DFT results

Formula  Symmetry  Functional  Result
hexagonal AgIn  #187  r²SCAN  ρλ along the worst axis 11.9 ×10⁻¹⁶ Ω m²
TiSbS3  Pnma  r2SCAN+rVV10  ρλ along the worst axis 286 ×10⁻¹⁶ Ω m²; spin polarisation of the current 100 %
BaPt2SnBi  P21/m  r2SCAN+rVV10  ρλ along the worst axis 30.1 ×10⁻¹⁶ Ω m²
CrMnFe6  R-3m  r²SCAN  ρλ along the worst axis 13.5 ×10⁻¹⁶ Ω m²; spin polarisation of the current 39 %
tetragonal RuIr₂  #139  r²SCAN  ρλ along the worst axis 6.29 ×10⁻¹⁶ Ω m²
Mg2PdSi2  C2/m  r²SCAN  ρλ along the worst axis 26.6 ×10⁻¹⁶ Ω m²
hexagonal Sc₆WSb₂  #189  r²SCAN  ρλ along the worst axis 133 ×10⁻¹⁶ Ω m²
monoclinic Ir₃Ge₂P₂  #14  r²SCAN  ρλ along the worst axis 38.2 ×10⁻¹⁶ Ω m²
orthorhombic Ba₂AuIn₅  #63  r²SCAN  ρλ along the worst axis 38.7 ×10⁻¹⁶ Ω m²
tetragonal RuO₂F₂  #92  r²SCAN  ρλ along the worst axis 67.5 ×10⁻¹⁶ Ω m²
Ba2LaPt  P4/nmm  r²SCAN  ρλ along the worst axis 337 ×10⁻¹⁶ Ω m²; spin polarisation of the current 2 %
hexagonal Mo₄ZnGeC₂  #187  r²SCAN  ρλ along the worst axis 65.7 ×10⁻¹⁶ Ω m²